Compound; Symmetry; Case; Theory; Remark; Result
hydroxylated α-Al2O3(0001) surface with 15.3 bridging OH groups per nm²; -; "Cl atom (bonded to Nb; accepting an H bond from O; one of 5 alike) of intact adsorbed NbCl5, surface coverage 0.73 nm⁻²"; PBEsol ΔSCF on r²SCAN+rVV10 geometries; "not checked against measurements; a bond of the surface opens"; Cl 2p3/2 binding energy shift with respect to the mean Cl bonded to Nb in the free NbCl5 molecule (5 atoms) -2.73 eV
amorphous Ta3N5 with one added Rh atom; -; in charge state +1, mean value across supercells; DD-PBE0 on r²SCAN geometries; "not checked against measurements; a learned potential made the glass"; migration barrier over 10 Å from the lowest-energy site 2.79 eV
the reaction Ir(CH2CCH2)(CO)3* → Ir(CO)3* + CH2CCH2* on Ir(111) precovered with 6.2 CH3C per nm²; -; 1.61 nm² cell; harmonic transition-state theory on r²SCAN+rVV10//rev-vdW-DF2; the same calculation in rev-vdW-DF2 missed its lab check on clean surfaces' barriers; log10 of the reverse rate coefficient in s⁻¹ per surface site at 300 °C, for unit coverages of the reacting species 3.6
amorphous In-Ga-O with In:Ga = 1:5; -; "O atom (bonded to 3 Ga; 2.69 Å from the defect) at an O vacancy holding one H (charge -1; as H on metal; the missing O was bonded to 1 In and 2 Ga; nearest metals Ga at 1.4 Å, Ga at 1.6 Å, In at 2.4 Å, Ga at 2.9 Å and Ga at 3.4 Å)"; LAK on r²SCAN geometries; "such values missed their lab check; a learned potential made the glass; metals trap two of the electrons, and in HSE06 such forms are almost never as stable as charge +1"; C_Q (e²qQ/h) of ¹⁷O 5.35 MHz
thermal ALD of Ni2Al3 on Al-terminated Ni2Al3(10-11) from Ni(Me-amd)2, then Al(C2H5)3; -; doses: 10 Pa for 2 s then 100 Pa for 10 s, with 5 s purges, Me-amd: N,N'-dimethylacetamidinate; a mean-field microkinetic model on rev-vdW-DF2 (worse than guessing on published processes); "this model missed its lab check; growth from the precursor alone may be false; the precursor already loosens a ligand as it lands; the model has no sink for the precursor's carbon, so any that stays limits growth; saturation is unsure, as dense layers rebuild the surface; no growth of Ni2Al3, with solid C favoured; that may be false, as this functional puts deposition too far uphill; the co-reactant alone keeps depositing its own metal; not yet steady"; "net Al growth per cycle at 300 °C 0.021 atoms/nm²; net Ni growth per cycle at 300 °C 0.10 atoms/nm²"
amorphous In-Zn oxide (In:Zn = 1:2); -; O atom (bonded to 1 In and 3 Zn at 1.96 to 2.23 Å) (the lower in coupling of 2 such), defect-free, quenched sample 4; LAK on r²SCAN geometries; "such values missed their lab check; a learned potential made the glass; the sign means little, as η is near 1"; C_Q (e²qQ/h) of ¹⁷O 2.16 MHz
rearranged form of bare C54-TiSi2(001), after adsorbing 5.1 O per nm²; -; removal of one surface atom as Ti(g), 1.57 nm² cell; r²SCAN+rVV10; "not checked against measurements; a rebuilt layer, which a real surface needn't reach; an upper bound"; ΔE_removal at the most favorable site found, with any ligands drawn from the surface 6.78 eV
NH2 on clean Ni(100); -; associative (non-dissociative) adsorption at 1.04 nm⁻²; r²SCAN+rVV10; -; "shortest N_ads–Ni_surf bond distance 1.91 Å; largest N-H bond length change upon adsorption -0.010 Å"
tungsten disulfide (WS2); -; S primary knock-on atom (PKA), 2H, struck atom bonded to 3 W, 150-atom supercell, T = 0 K, r2SCAN+rVV10 lattice, kick direction near 3° off [0001], 47° from pointing at a bonded neighbour, straight-line path 0.2 Å from the S atom 3.1 Å in front, one run after a 35.7 eV kick; r²SCAN molecular dynamics; -; "number of surviving S vacancies 1; number of surviving W vacancies 0.00; number of surviving interstitials, off-site atoms and antisites 1; number of atoms that replaced another atom of the same element 0.00; final PKA displacement 0.2 Å"
Ru(0001) with no preadsorbed species; -; "band of the in-plane vibration of H bonded to three Ru (the higher in wavenumber of 2 such; one mode per cell) at the reacting site after the step OMe* → H2C=O* + H* (earlier: OMe is adsorbed alone), cell area 1.0 nm²"; r²SCAN+rVV10; "such values missed their lab check in r2SCAN+rVV10; the product may have lower forms"; "ω_harm 861 cm-1; harmonic band position after H → D exchange 610 cm-1"
the reaction BOC(CF3)(CHC(CF3)(O))* → hfac* + B* on Rh(100); -; hfac: hexafluoroacetylacetonate; optB88-vdW//rev-vdW-DF2; not checked against measurements; ΔE of reaction with adsorbates at infinite separation 0.16 eV
product complex of the gas-phase ligand exchange Ta((CH3)3CN)(N(CH3)2)3 + SiH(CH3)3 → TaH((CH3)3CN)(N(CH3)2)2 + Si(CH3)3(N(CH3)2); -; spin singlet; PW6B95-D3(BJ)//ωB97X-D3(BJ); not checked against measurements; H_rel (298 K, separated reactants as zero) -4.1 kJ mol⁻¹
gas-phase dissociative ionization e⁻ + Zr(NH2)(NMe2)2 → Zr(NH2)(NMe2) + NMe2⁺ (rearranged) + 2 e⁻; -; -; ωB97M-V//ωB97X-D3(BJ); "not checked against measurements; a ground state's spin is unsure; spin-contaminated"; 0 K thermochemical threshold energy 9.69 eV
Si-N bond-breaking reaction in wet etching of silicon nitride (modeled as a Si(NH2)F2-N(SiH3)2 cluster) by aqueous OH⁻ with N(CH3)4⁺; -; associative reaction path, 1 M etchant as a preformed complex, 3 added explicit waters; PBE0-D3(BJ)/SMD//B3LYP-D4; this method missed its lab check; "Gibbs free energy of the reactant complex relative to the separated reactants at 25 °C 23.7 kJ mol⁻¹; ΔG at 25 °C from the separated reactants to the first transition state (Si–O bond formation with hydrogen transfer) 41.9 kJ mol⁻¹; Gibbs free energy of the first intermediate (adduct) relative to the separated reactants at 25 °C -49.8 kJ mol⁻¹; ΔG‡ of TS2 measured from the separated reactants at 25 °C (Si–O formation with 2 H transfers) 16.5 kJ mol⁻¹; ΔG of the second intermediate vs. separated reactants (adduct, 25 °C) -44.5 kJ mol⁻¹; ΔG(separated reactants → adduct IM3) at 25 °C 4.6 kJ mol⁻¹"
titanium trialuminide (TiAl3); I4/mmm; chromium diffusion via vacancies, starting from Cr_Al + V_Al, lowest-energy pair with Cr moved to the Ti site; DFT (r2SCAN); "not checked against measurements; an upper bound; activation energies built on it missed their lab check"; "in-plane migration barrier, (001) plane 1.21 eV; upper-bound activation energy for migration in three dimensions 1.64 eV; maximum saddle-point energy of the dopant-moving jumps, with the lowest dopant–vacancy pair as zero 0.92 eV"
amorphous Ga-Zn-O with Ga:Zn = 5:1; -; "Ga atom (bonded to 5 O; to 4 O without the defect; 3.50 Å from the defect) at an O vacancy holding two H (charge 0; as two H on metals; the missing O was bonded to 3 Ga; nearest metals Ga at 1.7 Å, Ga at 1.9 Å, Ga at 2.1 Å, Zn at 2.9 Å and Ga at 3.0 Å)"; HSE06 on r²SCAN geometries; "such values missed their lab check; a learned potential made the glass"; ⁷¹Ga quadrupolar coupling constant C_Q 19.0 MHz